NiFe, slab cut parallel to the (110) plane, ~9 Å slab cut parallel to {100} of the cubic parent structure, with Ru occupying the outermost Fe sites by DFT (PBEsol) => mean nearest-neighbour (NN) spacing 2.449 Å, z_max − z_min of the atomic positions 7.155 Å, distance from a substituent to the closest unsubstituted atom of the slab 2.487 Å
rhombohedral SnBiSbTe₄ (space group R3m), free-standing 2D crystal, 1-layer-thick film by rVV10 => mean nearest-neighbour (NN) spacing 3.131 Å, z_max − z_min of the atomic positions 11.38 Å, unit-cell edge length a 4.437 Å
D019 MoCo3 (space group P63/mmc), (0001) surface, 6.1 Å film by DFT (PBE) => mean nearest-neighbour (NN) spacing 2.475 Å, film thickness measured between the outermost atomic centers 4.015 Å, minimum interatomic distance 2.469 Å
trigonal Te (space group P3121), (10-11) surface, 9.5 Å film by DFT (PBE) => mean nearest-neighbour (NN) spacing 2.884 Å, film thickness measured between the outermost atomic centers 6.231 Å, minimum interatomic distance 2.860 Å
tetragonal Y₂BiO₂ (space group I4/mmm), (101) face, film thickness 7.4 Å by DFT (PBEsol) => mean nearest-neighbour (NN) spacing 2.365 Å, film thickness measured between the outermost atomic centers 5.844 Å, minimum interatomic distance 2.088 Å
wurtzite zinc(II) sulfide, (101̄0) face, film thickness 13.0 Å by DFT-LDA => mean nearest-neighbour (NN) spacing 2.248 Å, film thickness measured between the outermost atomic centers 11.09 Å, minimum interatomic distance 2.171 Å
monoclinic Sb₄AsPS₄ (space group Cm), (010) face, film thickness 3.9 Å by DFT (PBEsol) => mean nearest-neighbour (NN) spacing 2.428 Å, film thickness measured between the outermost atomic centers 4.939 Å, minimum interatomic distance 2.352 Å
rhombohedral GaInAsBi (space group R3m), (112̄0) face, film thickness 4.5 Å by DFT (PBE) => mean nearest-neighbour (NN) spacing 2.577 Å, film thickness measured between the outermost atomic centers 3.064 Å, minimum interatomic distance 2.464 Å
B2 NiMn (space group Pm-3m), (110) surface, 6.1 Å film by DFT (PBEsol) => mean nearest-neighbour (NN) spacing 2.432 Å, film thickness measured between the outermost atomic centers 4.147 Å, minimum interatomic distance 2.374 Å
trigonal Ga₃AlIn₂N₆ (space group P31m), (101̄0) face, film thickness 9.9 Å by DFT (PBEsol) => mean nearest-neighbour (NN) spacing 1.928 Å, film thickness measured between the outermost atomic centers 8.147 Å, minimum interatomic distance 1.844 Å
monoclinic ordered GeS₀.₂₅Se₀.₂₅Te₀.₅ (space group Cm), (010) face, film thickness 6.0 Å by DFT (PBEsol) => mean nearest-neighbour (NN) spacing 2.523 Å, film thickness measured between the outermost atomic centers 4.127 Å, minimum interatomic distance 2.217 Å
NiHg2CdPb2 (space group R-3m), (11-20) surface, 4.6 Å film by DFT (PBEsol) => mean nearest-neighbour (NN) spacing 2.640 Å, film thickness measured between the outermost atomic centers 2.953 Å, minimum interatomic distance 2.558 Å
hexagonal Pd₂Ge (space group P6̄2m), (101̄0) face, film thickness 17.3 Å by DFT-LDA => mean nearest-neighbour (NN) spacing 2.474 Å, film thickness measured between the outermost atomic centers 15.53 Å, minimum interatomic distance 2.389 Å
tetragonal Fe₂PBr (space group P4mm), free-standing 2D crystal, 3 ML by PBE+D3(BJ) => mean nearest-neighbour (NN) spacing 2.355 Å, z_max − z_min of the atomic positions 14.91 Å, average layer-to-layer distance 5.771 Å
orthorhombic CoNiSi₂ (space group Pmn2₁), (100) face, film thickness 9.4 Å by DFT (PBEsol) => mean nearest-neighbour (NN) spacing 2.228 Å, film thickness measured between the outermost atomic centers 7.689 Å, minimum interatomic distance 2.180 Å
monoclinic ordered Sc₀.₈In₀.₂N (space group C2/m), (100) face, film thickness 18.4 Å by DFT (PBEsol) => mean nearest-neighbour (NN) spacing 2.146 Å, film thickness measured between the outermost atomic centers 17.07 Å, minimum interatomic distance 1.997 Å
orthorhombic ordered Zr₀.₅Ti₀.₅Ge (space group Amm2), (010) face, film thickness 5.8 Å by DFT (PBE) => mean nearest-neighbour (NN) spacing 2.696 Å, film thickness measured between the outermost atomic centers 4.181 Å, minimum interatomic distance 2.621 Å
InGaPSb (space group R3m), (11-20) surface, 6.3 Å film by DFT (PBEsol) => mean nearest-neighbour (NN) spacing 2.502 Å, film thickness measured between the outermost atomic centers 5.170 Å, minimum interatomic distance 2.370 Å
monoclinic IrPt (space group C2/m), (100) face, film thickness 9.0 Å by DFT (PBE) => mean nearest-neighbour (NN) spacing 2.688 Å, film thickness measured between the outermost atomic centers 6.883 Å, minimum interatomic distance 2.653 Å
hcp copper, (0001) face, film thickness 8.2 Å by DFT (PBEsol) => mean nearest-neighbour (NN) spacing 2.519 Å, film thickness measured between the outermost atomic centers 6.160 Å, minimum interatomic distance 2.519 Å
MgSn2O3 (space group P21/m), (010) surface, 4.0 Å film by DFT (PBE) => mean nearest-neighbour (NN) spacing 2.056 Å, film thickness measured between the outermost atomic centers 2.580 Å, minimum interatomic distance 1.970 Å
orthorhombic MgSn₂O₅ (space group Cmcm), (001) face, film thickness 10.2 Å by DFT (PBEsol) => mean nearest-neighbour (NN) spacing 1.985 Å, film thickness measured between the outermost atomic centers 8.522 Å, minimum interatomic distance 1.871 Å
marcasite-type ruthenium ditelluride, (010) face, film thickness 6.4 Å by DFT (PBEsol) => mean nearest-neighbour (NN) spacing 2.557 Å, film thickness measured between the outermost atomic centers 4.944 Å, minimum interatomic distance 2.519 Å
orthorhombic ordered W₀.₅Mo₀.₅Te₂ (space group Pmn2₁), free-standing 2D crystal, 4 ML by PBE+D3(BJ) => mean nearest-neighbour (NN) spacing 2.741 Å, z_max − z_min of the atomic positions 24.52 Å, average layer-to-layer distance 6.791 Å